DFT results

With DFT (PBEsol), we obtain for VHfSi [P-62m] a density of states within about 0.2 eV of the Fermi level of 1.030 states/eV per atom, a spin polarisation near the Fermi level of 42.30 % and a largest spin moment on one atom of 0.376 μB.